DFT results

## cristobalite-like GeSe2 (space group I-42d), Ba on Ge's site
DD-RSH-CAM results
remark: this charge state isn't settled
shortest Ba–Se bond length, q = 0: 3.01 angstrom
barium displacement from the lattice site in the 0 charge state: 3.01 angstrom
shortest Ba–Se bond length, q = -2: 3.03 angstrom
barium displacement from the lattice site in the -2 charge state: 0.10 angstrom